First-principles data

HSE06 gives a Sb substitutional neighboring a native Si interstitial (Sb$_{\mathrm{Si}}$–Si$_{\mathrm{i}}$) in diamond cubic silicon (Fd$\bar{3}$m, #227) (total magnetic moment 1 μB for q = +2 and 0 μB for q = +1) (remark: it has rearranged away from the named sites; the pair isn't bound at some charges; such barriers missed their lab check, and real ones can be far lower) an E$_b$ (Marcus), electron capture, q = +2 of 0.56 eV and a nonradiative hole capture barrier in the Marcus approximation, charge state +1 before capture of 0.01 eV.
HISS gives a Cl-on-C substitution neighboring a vanadium-on-Si substitution in 4H-silicon carbide (on the quasi-cubic site of C and the quasi-cubic site of Si, net spin 1 μB at charge +3 and 2 μB at charge +2) (remark: such barriers missed their lab check, and real ones can be far lower) a nonradiative hole capture barrier in the Marcus approximation, charge state +2 before capture of 0.00 eV.
r2SCAN predicts that Ge on Si's site next to interstitial H in alpha-quartz SiO2 (P3221) (net spin 0 μB at charge +1 and 1 μB at charge 0) (remark: it has rearranged away from the named sites; one charge is never the lowest (negative U); one vibration describes it poorly; the carrier changes its orbital on the way; from an extrapolated curve; such barriers missed their lab check, and real ones can be far lower) has an E$_b$ (Marcus), electron capture, q = +1 of 0.03 eV and a nonradiative hole capture barrier in the Marcus approximation, charge state 0 before capture of 0.04 eV.
HISS gives a Na-on-Ga substitution (NaGa) in monoclinic gallium(III) oxide (Ga site type: 6 × O at mean 2.00 Å, spin polarization 2 μB at q = +2 and 1 μB at q = +1) (remark: such barriers missed their lab check, and real ones can be far lower) an E$_b$ (Marcus), electron capture, q = +2 of 1.71 eV.
DD-r2SCAN gives Se on O's site in bixbyite In2O3 (Ia-3) (net spin 1 μB at charge +3 and 0 μB at charge +2, in a metastable form at charge +2) (remark: it has rearranged away from the named sites; one charge is never the lowest (negative U); such barriers missed their lab check, and real ones can be far lower) an E$_b$ (Marcus), electron capture, q = +3 of 0.10 eV.
r2SCAN gives C on O's site next to La on Hf's site in monoclinic HfO2 (P21/c) (on the O site with 3 Hf neighbours at a mean 2.08 Å, net spin 1 μB at charge +2 and 2 μB at charge +1, in a metastable form at charge +2) (remark: it has rearranged away from the named sites; one charge is never the lowest (negative U); the host also self-traps holes; such barriers missed their lab check, and real ones can be far lower) a nonradiative hole capture barrier in the Marcus approximation, charge state +1 before capture of 0.01 eV.